Within r2SCAN+rVV10, a neutral Se-site vacancy in FeNb4Se8 [P6_3/mmc, #194] is found to have a change in total cell magnetization due to one vacancy of 0.20 μB.

Within r²SCAN, Nb4GaB [P4/mcc] is found to have a Wulff shape elongation of 1, a Wulff shape flatness of 1.019, a dominant facet family's share of the equilibrium crystal shape (ECS) area of 23 %, a mean specific surface energy of the Wulff polyhedron of 2.60 J/m^2, a 5 nm particle formation energy of -0.155 eV atom⁻¹ and a Wulff crystal sphericity of 0.98.

Mn2FeGe [F-43m, #216] was studied in r²SCAN, where its V/N equals 12.9 A^3/atom.

Within r²SCAN, the (100) facet of Ag3SnTe3 [P2_1/c, #14] is found to have a specific surface energy of 0.06 J/m^2.

Sc5Hf3N8 [R-3m] was studied in r²SCAN, where its rigidity modulus equals 182 GPa and its Young modulus equals 435 GPa.

Sc4Ge3 [I-43d] was studied in r2SCAN+rVV10, where its rigidity modulus equals 57 GPa and its Young modulus equals 141 GPa.

Within r²SCAN, Mn2Pt5Al [Cmmm, #65] is found to have an enthalpy of formation of -0.77 eV atom⁻¹.

Sc2CuSe [Cmcm] was studied in r2SCAN+rVV10, where its V/N equals 18.9 A^3/atom.